DFT results

With r2SCAN+rVV10, we obtain for a surface Zn atom (bonded to 2 O and F, and to I of the adsorbate; 1.1 Å below the adsorbate-free surface's top heavy atom) beside reacted SiH2I2 (split into FH2ISi (with F from the slab, with no bond to the surface) and I (on Zn)) on fluorinated wurtzite ZnO(10-10), with 11.9 F per nm² (coverage 0.75 per nm²) (remark: the surface is metastable, as it has a lower form; other products may be lower) a min. Zn-O bond distance of 1.90 angstrom, a distance from Zn to its farthest bonded O neighbor of 2.08 angstrom, a Zn–F bond length of 1.94 angstrom and a Zn–I bond length to the adsorbate of 2.58 angstrom.